| compound | symmetry | system | functional | remark | result |
|---|---|---|---|---|---|
| BaSc2Se4 | Pnma | - | r2SCAN+rVV10 | - | atomic volume 26 Å3/atom |
| CaLaSc3RuSn2 | P4/mmm | N interstitial | DFT (r2SCAN) | - | binding energy E_b of one inserted N atom 4.42 eV; partial atomic volume of a single added N atom -2.8 Å3; change in total magnetization of the cell upon insertion of one N atom 0.77 μB |
| Mg9V2O12 | C2/m | - | DFT (r2SCAN) | - | highest magnetic moment on any atom 1.48 μB; magnetisation μ_0M 0.00 T; FM stabilisation energy against the most favourable competing order -39 meV per magnetic atom |
| Al10Si2O19 | Pm | - | hybrid DFT (HSE06) | - | theoretical direct gap E_g^dir 5.80 eV |
| Mg8AlTe6Se3 | P1 | - | HSEsol | - | ΔE_f -1.0 eV/atom |
| Ho4GaSbS9 (111) | Aea2 | - | DFT (r2SCAN) | - | surface energy per unit area 0.7 J/m^2 |
| Sc3TiRh4BiTe3 | P-43m | - | hybrid DFT (HSE06) | - | theoretical band-gap energy 1.1 eV |
| TiNb15Co16Ge12Si4 | I-43m | - | revTPSS | - | theoretical density 7.85 g/cc; density of states at the Fermi energy 0.33 per eV per atom |
| KGaS2 (100) | I-42d | - | DFT (r2SCAN) | - | surface energy per unit area 0.5 J/m^2 |
| LiAlSnSiN4 | I-4 | - | hybrid DFT (HSE06) | - | theoretical direct gap E_g^dir 3.80 eV |
| ordered In0.5Ga0.5Te | Pbca | - | DFT (r2SCAN) | - | net spin moment 0.0 μ_B/atom |
| TiTa2Si6 | C222 | (001) surface | DFT (r2SCAN) | on the TaSi2 side of (001), next to Ta | activation barrier E_a for H2(ads) dissociation calculated with the r2SCAN functional 0.19 eV; r2SCAN transition-state energy for H2 dissociation -0.38 eV |